According to r2SCAN, tetragonal CaCu₃Ga₄ [P4/mmm] has a formation energy of -0.24 eV atom⁻¹.
According to r2SCAN, orthorhombic YbRhAl [Pnma] has a formation energy of -0.86 eV atom⁻¹.
According to r2SCAN, rhombohedral La₆Ru₂RhPt [R3] has a formation energy of -0.55 eV atom⁻¹.
At the r2SCAN level, tetragonal Mg₄Rh₃ [I4/mmm] shows a formation energy of -0.45 eV atom⁻¹.
At the r2SCAN+rVV10 level, Bi2MgS4 [R-3m] shows a formation energy of -0.76 eV atom⁻¹.
At the r2SCAN level, kurgantaite (SrCaB₅O₉Cl·H₂O) shows a formation energy of -2.59 eV atom⁻¹.
At the r2SCAN level, tetragonal MoNi₁₅Al₄ [P4/mmm] shows a formation energy of -0.35 eV atom⁻¹.
At the r2SCAN level, monoclinic ordered TiTe₀.₅Se₀.₅ [P2₁/c] shows a formation energy of -1.01 eV atom⁻¹.
At the r2SCAN+rVV10 level, hexagonal Y₂AgAuSe₄ [P6̄m2] shows a formation energy of -1.28 eV atom⁻¹.
At the r2SCAN level, hexagonal Ni₂TaGa [P6₃/mmc] shows a formation energy of -0.41 eV atom⁻¹.
At the r2SCAN+U level, cubic GaUF₆ [Fm3̄m] shows a formation energy of -3.20 eV atom⁻¹.
According to r2SCAN, HfNb2Si2 [P4/mbm] has a formation energy of -0.80 eV atom⁻¹.